First-principles data

With DFT-r2SCAN, we obtain for bismuth niobate (space group C2/c, No. 15) a shortest Nb–O distance of 1.96 Å and a shortest Bi–O distance of 2.13 Å. With r2SCAN+rVV10, we obtain for CuMn2InSe4 (space group I-42m) a shortest Cu–Se distance of 2.41 Å, a shortest Mn–Se distance of 2.51 Å and a shortest In–Se distance of 2.60 Å. Calculations on Mn2Ge3O8 (space group C2/m, No. 12) with r2SCAN+U yield a shortest Ge–O distance of 1.85 Å and a shortest Mn–O distance of 2.10 Å. With r2SCAN+rVV10, we obtain for Bi4GeTe6S (space group P-3m1, No. 164) a shortest Ge–Te distance of 2.99 Å, a shortest Bi–S distance of 3.02 Å and a shortest Bi–Te distance of 3.04 Å. Calculations on NaGdSe2 (space group R-3m, No. 166) with r2SCAN+rVV10 yield a shortest Gd–Se distance of 2.89 Å and a shortest Na–Se distance of 3.01 Å. With DFT-r2SCAN, we obtain for AuInCr4S8 (space group F-43m) a shortest Cr–S distance of 2.38 Å, a shortest Au–S distance of 2.45 Å and a shortest In–S distance of 2.46 Å. Calculations on BaLu2O4 (space group Fd-3m, No. 227) with DFT-r2SCAN yield a shortest Lu–O distance of 2.26 Å and a shortest Ba–O distance of 2.48 Å. Calculations on RbY(SeO3)Cl2 (space group P-1, No. 2) with DFT-r2SCAN yield a shortest Se–O distance of 1.68 Å, a shortest Y–O distance of 2.28 Å, a shortest Y–Cl distance of 2.64 Å and a shortest Rb–O distance of 3.00 Å. With r2SCAN+rVV10, we obtain for Rb2CuCl3 (space group Pnma, No. 62) a shortest Cu–Cl distance of 2.32 Å and a shortest Rb–Cl distance of 3.23 Å. With r2SCAN+rVV10, we obtain for magnesium telluride (space group R3m, No. 160) a shortest Mg–Te distance of 2.79 Å. Calculations on Sc5SeS4 (space group R-3m, No. 166) with DFT-r2SCAN yield a shortest Sc–S distance of 2.57 Å and a shortest Sc–Se distance of 2.75 Å. Calculations on BaPt2O6 (space group P-31m, No. 162) with DFT-r2SCAN yield a shortest Pt–O distance of 1.98 Å and a shortest Ba–O distance of 2.67 Å. Calculations on BaSrMgS3 (space group Pnma, No. 62) with r2SCAN+rVV10 yield a shortest Mg–S distance of 2.40 Å, a shortest Sr–S distance of 3.08 Å and a shortest Ba–S distance of 3.11 Å. Calculations on ThCr2Si2-type LaPd2As2 with DFT-r2SCAN yield a distance between nearest arsenic atoms of 2.51 Å, a shortest Pd–As distance of 2.55 Å and a shortest La–As distance of 3.31 Å. Calculations on Fe14O15 (space group P-1, No. 2) with r2SCAN+U yield a shortest Fe–O distance of 2.01 Å. With DFT-r2SCAN, we obtain for CaSnSiO5 (space group C2/c, No. 15) a shortest Si–O distance of 1.64 Å, a shortest Sn–O distance of 1.96 Å and a shortest Ca–O distance of 2.22 Å. Calculations on CsGdZnSe3 (space group Cmcm, No. 63) with r2SCAN+rVV10 yield a shortest Zn–Se distance of 2.43 Å, a shortest Gd–Se distance of 2.88 Å and a shortest Cs–Se distance of 3.61 Å. Calculations on La2SnO5 (space group Pnma, No. 62) with DFT-r2SCAN yield a shortest Sn–O distance of 2.05 Å and a shortest La–O distance of 2.31 Å. Calculations on B2 nickel monoaluminide (space group Pm-3m, No. 221) with DFT-r2SCAN yield a shortest Ni–Al distance of 2.48 Å. With DFT-r2SCAN, we obtain for KNb4O5F (space group P4/mmm, No. 123) a shortest Nb–O distance of 2.08 Å, a shortest Nb–F distance of 2.20 Å and a shortest K–F distance of 2.94 Å. With DFT-r2SCAN, we obtain for Na6O(SO4)2 (space group Fm-3m, No. 225) a shortest S–O distance of 1.48 Å and a shortest Na–O distance of 2.28 Å. With r2SCAN+U, we obtain for HfVO4 (space group P2/c, No. 13) a shortest V–O distance of 1.82 Å and a shortest Hf–O distance of 2.12 Å. With r2SCAN+rVV10, we obtain for MgB (space group R-3m, No. 166) a distance between nearest boron atoms of 1.80 Å and a shortest Mg–B distance of 2.45 Å. With DFT-r2SCAN, we obtain for fluorite-type CoSi2 (space group Fm-3m) a shortest Co–Si distance of 2.30 Å. Calculations on LaMg3P3 (space group P6_3/mmc, No. 194) with DFT-r2SCAN yield a shortest Mg–P distance of 2.46 Å and a shortest La–P distance of 3.02 Å. With DFT-r2SCAN, we obtain for Cu2MgSiSe3S (space group Cm) a shortest Si–S distance of 2.16 Å, a shortest Cu–S distance of 2.27 Å, a shortest Si–Se distance of 2.29 Å and a shortest Mg–S distance of 2.48 Å. With r2SCAN+rVV10, we obtain for Y4Te3S4 (space group C2/m, No. 12) a shortest Y–S distance of 2.68 Å, a distance between nearest tellurium atoms of 2.81 Å and a shortest Y–Te distance of 3.09 Å. Calculations on KGaCr2O8 (space group C2/m, No. 12) with DFT-r2SCAN yield a shortest Cr–O distance of 1.59 Å, a shortest Ga–O distance of 1.96 Å and a shortest K–O distance of 2.78 Å. Calculations on CuNiF5 (space group P-1, No. 2) with r2SCAN+U yield a shortest Cu–F distance of 1.76 Å and a shortest Ni–F distance of 1.89 Å. Calculations on RbZnP3O9 (space group R32) with DFT-r2SCAN yield a shortest P–O distance of 1.49 Å, a shortest Zn–O distance of 2.08 Å and a shortest Rb–O distance of 2.98 Å. Calculations on uranium trisilicide (space group Pm-3m, No. 221) with DFT-r2SCAN yield a shortest U–Si distance of 2.85 Å. Calculations on HfZrC2 (space group P4/mmm, No. 123) with DFT-r2SCAN yield a shortest Hf–C distance of 2.34 Å and a shortest Zr–C distance of 2.34 Å.